DFT results

| formula | case | functional | remark | result |
|---|---|---|---|---|
| Mo(Br) Σ3 (111)/[1-10] symmetric tilt grain boundary, bcc Mo host with Br at the boundary | one solute atom per 0.69 nm² | r2SCAN | only its sign was checked against measurements | change in Griffith work of interfacial separation per solute atom (Rice-Wang, negative if embrittling), solute kept at the site where cleavage finds it -4.64 eV; change in ideal work of separation per area, solute remaining where cleavage leaves it -1.08 J/m2 |
| substitutional C on the Si site at the Si-terminated NiSi2(111)/Ta-terminated WC-type TaN(0001) coincidence interface | one solute atom per 0.88 nm², matched at 7:12 surface cells, rotated by 10.9°, TaN strained by -1% and -1% | PBEsol | the same calculation in r2SCAN missed its lab check; an idealized interface, with no sites tried inside the TaN; the conductor would break within itself first | change in ideal work of separation per segregant atom, Rice-Wang thermodynamic model, segregant on the TaN fracture surface (negative if embrittling) -0.73 eV |
| Cl substituting for Si at the coincidence interface of B20 CoSi(001) with Ru(0001) | one solute atom per 0.96 nm², matched at 5:15 surface cells, rotated by 11.6°, Ru strained by 2.5% and -1.4% | RPBE | the same calculation in r2SCAN missed its lab check; an idealized interface, with no sites tried inside the Ru; the interface was relaxed in a higher electronic state; the host has moments that may be an artifact; the conductor would break within itself first | solute-induced change in the work of separation per solute atom in the Rice-Wang model, solute on the Ru side after fracture (negative = embrittling) -3.28 eV |
| Zr at the Ru(0001)/bcc Ta(110) coincidence interface | one solute atom per 0.76 nm², matched at 6:5 surface cells, rotated by 19.5°, Ta strained by 0.2% and -1.8% | PBEsol | the same calculation in r2SCAN missed its lab check; an idealized interface, with no sites tried inside the Ta; the conductor would break within itself first | solute-induced change in the work of separation per solute atom in the Rice-Wang model, solute on the Ru side after fracture (negative = embrittling) -1.20 eV |
| Al atom replacing Mo at the coincident-lattice interface between tetragonal MoSi2(110) and the (001) face of TiN | one solute atom per 1.06 nm², matched at 6:12 surface cells, rotated by 1.7°, TiN strained by 2.7% and -3.8% | PBEsol | the same calculation in r2SCAN missed its lab check; an idealized interface, with no sites tried inside the TiN; a lower, rearranged form isn't counted | change in ideal work of separation per segregant atom, Rice-Wang thermodynamic model, segregant on the TiN fracture surface (negative if embrittling) 1.25 eV |
| Sn at the coincidence boundary between Cu (001) and TiN (001) | one solute atom per 0.83 nm², matched at 13:9 surface cells, rotated by 33.7°, TiN strained by 1.5% and 1.5% | RPBE | the same calculation in r2SCAN missed its lab check; an idealized interface, with no sites tried inside the TiN | change in ideal work of separation per segregant atom, Rice-Wang thermodynamic model, segregant on the TiN fracture surface (negative if embrittling) 0.87 eV |
| Si substituting for Ni at the metastable form of the coincidence interface of NiAl(110) with N-terminated wurtzite AlN(000-1) | one solute atom per 0.93 nm², matched at 8:11 surface cells, rotated by 12.4°, AlN strained by 3.7% and -2.7% | RPBE | the same calculation in r2SCAN missed its lab check; an idealized interface, with no sites tried inside the AlN; the clean interface may be only metastable; the conductor would break within itself first; the fracture surfaces are metastable | change in ideal work of separation per segregant atom, Rice-Wang thermodynamic model, segregant on the NiAl fracture surface (negative if embrittling) -0.52 eV |
| Mn-for-Al substitution at the Σ9 (221)[1-10] STGB of CsCl-type RuAl | one solute atom per 0.80 nm² | r2SCAN | not checked against measurements; the fracture surfaces are metastable | free-surface minus interface segregation energy per solute atom (Rice-Wang, negative = embrittling), with the most stable site on either fracture surface 0.05 eV; Δ(2γ_int), solute at its most stable site on either fracture surface 0.01 J/m2; FS segregation energy of the solute from a substitutional site in bulk RuAl, minimum-energy site on either fracture surface (negative = bound) 0.02 eV |
| bismuth at the coincidence-lattice interface between Mo(110) and bcc Ta(110) | one solute atom per 0.63 nm², matched at 9:8 surface cells, rotated by 19.5°, Ta strained by 1.1% and 1.1% | r2SCAN | this method missed its lab check; an idealized interface, with no sites tried inside the Ta; an atom of the conductor has entered the other material | solute-induced change in the work of separation per solute atom in the Rice-Wang model, solute on the Ta side after fracture (negative = embrittling) -4.88 eV; change in work of separation per unit area (solute on the Ta fracture surface) -1.24 J/m2 |
| Ag-for-Si substitution at the β-Si3N4(0001)/Si-terminated CoSi2(111) CSL interface | one solute atom per 0.49 nm², matched at 4:1 surface cells, rotated by 0°, Si3N4 strained by -1.2% and -1.2% | r2SCAN | this method missed its lab check; an idealized interface, with no sites tried inside the Si3N4; depends on the coverage, as the cell is narrow; the fracture surfaces are metastable | change in ideal work of separation per segregant atom, Rice-Wang thermodynamic model, segregant on the CoSi2 fracture surface (negative if embrittling) -0.69 eV; segregation-induced change in W_sep per unit area (solute staying on the CoSi2 fracture surface) -0.23 J/m2 |
| S at the Σ11 (113)[1-10] symmetric tilt grain boundary in fcc Au | one solute atom per 0.71 nm² | RPBE | only its sign in r2SCAN was checked against measurements | change in Griffith work of interfacial separation per solute atom (Rice-Wang, negative if embrittling), solute kept at the site where cleavage finds it -1.30 eV |
| Zr at the Σ7 (321)[-111] symmetric tilt grain boundary in fcc Cu | one solute atom per 0.96 nm² | PBEsol | only its sign in r2SCAN was checked against measurements | free-surface minus interface segregation energy per solute atom (Rice-Wang, negative = embrittling), with the most stable site on either fracture surface 0.79 eV |
| interstitial C at the Al3Sc(111)/N-terminated TiN(111) coincidence interface | one solute atom per 0.87 nm², matched at 1:4 surface cells, rotated by 0°, TiN strained by -3.4% and -3.4% | RPBE | the same calculation in r2SCAN missed its lab check; an idealized interface, with no sites tried inside the TiN; the conductor would break within itself first | change in ideal work of separation per segregant atom, Rice-Wang thermodynamic model, segregant on the Al3Sc fracture surface (negative if embrittling) -0.47 eV |
| Pd at the Mo(110)/β-Si3N4(0001) coincidence interface | one solute atom per 1.05 nm², matched at 15:2 surface cells, rotated by 19.5°, Si3N4 strained by 3.6% and 1.5% | r2SCAN | this method missed its lab check; an idealized interface, with no sites tried inside the Si3N4; the fracture surfaces are metastable | solute-induced change in the work of separation per solute atom in the Rice-Wang model, solute on the Mo side after fracture (negative = embrittling) 0.42 eV; change in work of separation per unit area (solute on the Mo fracture surface) 0.06 J/m2 |
| Al_Si at the coincidence interface of tetragonal MoSi2(110) with 3C-SiC(111) terminated by Si | one solute atom per 0.71 nm², matched at 4:9 surface cells, rotated by 0.1°, SiC strained by -2% and -2.3% | RPBE | the same calculation in r2SCAN missed its lab check; an idealized interface, with no sites tried inside the SiC | change in ideal work of separation per segregant atom, Rice-Wang thermodynamic model, segregant on the MoSi2 fracture surface (negative if embrittling) -0.17 eV |
| F at the Σ7 (0001) twist grain boundary in hcp Ru | one solute atom per 1.33 nm² | r2SCAN | only its sign was checked against measurements | change in Griffith work of interfacial separation per solute atom (Rice-Wang, negative if embrittling), solute kept at the site where cleavage finds it -2.16 eV; change in ideal work of separation per area, solute remaining where cleavage leaves it -0.26 J/m2 |